r²SCAN ΔSCF on r²SCAN+rVV10 geometries gives a surface Ag atom (bonded to 12 Ag; 2.3 Å below the surface's top heavy atom; one of 16 alike) of clean (111) surface of silver an E$_B$(Ag 3d5/2) (E$_F$ = 0, calibrated to one experimental line) of 368.39 eV, an Ag 3d5/2 relative binding energy (substrate line set to zero) of 0.07 eV, a ΔBE_initial(Ag 3d5/2) vs. substrate peak of 0.01 eV and a final-state contribution to the Ag 3d5/2 core-level shift relative to the substrate peak of 0.06 eV.